{"compound": "α-tungsten carbide", "system": "after r2SCAN structural relaxation", "method": "HSE06", "ρ₀λ product along a (constant mean free path approximation) [×10⁻¹⁶ Ω m²]": 41.1, "ρ₀λ product along c (constant mean free path approximation) [×10⁻¹⁶ Ω m²]": 38.7, "constant-mean-free-path ρλ (harmonic mean over the three principal axes) [×10⁻¹⁶ Ω m²]": 40.3}
{"compound": "gas-phase reaction Hf(NMe2)4(CO) → Hf(NMe2)4 + CO", "method": "r2SCAN-D4//PBE0-D3(BJ)", "remark": "not checked against measurements", "ΔH_diss(298 K) of the bond [kJ mol⁻¹]": 27.5}